Simulation summary

Crystal & Space group & System & Theory & Calculated band gap [eV] \\
\hline
Ni-Pd-Sn compound Ni2Pd2Sn3 & Amm2, orthorhombic & - & GGA-PBEsol & 0.00 \\
rubidium silver hydride Rb4AgH5 & R-3m, rhombohedral & constrained to the Rb4KH5 lattice & HSE & 2.09 \\